cubic VTi (Pm-3m, no. 221) was studied in PBE, where its formation energy per atom equals 0.07 eV per atom.
Within r2SCAN+rVV10, orthorhombic CoYSi2 (Cmcm, no. 63) is found to have a formation energy per atom of -0.77 eV per atom.
Within PBE, orthorhombic NiFe3P2 (Pmn21, no. 31) is found to have a formation energy per atom of -0.50 eV per atom.
Within r2SCAN+rVV10, orthorhombic PtLaTe (Pnma, no. 62) is found to have a formation energy per atom of -1.22 eV per atom.